Calculated properties

[HSE] ordered AlP0.6Sb0.4 (Imm2, orthorhombic): computed smallest valence-to-conduction band gap at the same k-point = 1.343 eV